Simulation summary

crystal	theory	adatom–V bond length (shortest) at the most stable site [Å]	adatom z coordinate at its ground-state site, with the clean surface's topmost atom at z = 0 [Å]	QTAIM (Bader) charge at the minimum-energy site [e]	adatom local spin magnetic moment, magnitude, by Hirshfeld analysis at the energetically most favourable site [μ_B]
single Si adatom on the V(110) surface	PBEsol	2.34	1.57	-0.69	0.00